DFT-PBEsol run on tetragonal TiCrAl6 in P4/mmm finished: lattice parameter a = 3.786 Å, length of lattice vector c = 8.274 Å
DFT-PBEsol run on tetragonal Zr2FeIn in P4/mmm finished: lattice parameter a = 3.143 Å, length of lattice vector c = 7.520 Å, volumetric mass density = 7.893 g/cm³, mean nearest-neighbour (NN) spacing = 2.816 Å, minimum interatomic distance = 2.709 Å
DFT-r2SCAN run on monoclinic Ba3In2Sn3 in P21/m, Bi_Sn (9-fold site), 1/12 substitution finished: lattice parameter a = 5.031 Å, b = 16.94 Å, length of lattice vector c = 7.070 Å, mean distance between the dopant and its 2 nearest neighbours = 3.224 Å, change in average atomic volume = 0.293 %
DFT-r2SCAN run on Zr4CO in P2/m finished: lattice parameter a = 5.304 Å, b = 3.314 Å, length of lattice vector c = 5.697 Å